Computed values

- fergusonite LaNbO4 in C2/c, Cl incorporated on the O sublattice, 8f (0.24, 0.47, 0.18): r²SCAN with HSE06 band edges (remark: further charges may be stable) classical activation barrier to radiationless hole capture at a centre of charge 0 2.41 eV
- orthorhombic yttrium vanadium oxide YVO4 in Cmcm, Y self-interstitial: r²SCAN with HSE06 band edges (remark: further charges may be stable) classical activation barrier to radiationless hole capture at a centre of charge +2 0.85 eV
- tetragonal scheelite BiVO4 in I41/a, Bi on V's site: r²SCAN with HSE06 band edges (remark: further charges may be stable) classical activation barrier to radiationless hole capture at a centre of charge -1 0.34 eV
- monoclinic calcium zinc oxide CaZn3O4 in Cm, O self-interstitial: r²SCAN with HSE06 band edges (remark: further charges may be stable) configuration-coordinate crossing-point barrier for electron capture by the +1 charge state 0.24 eV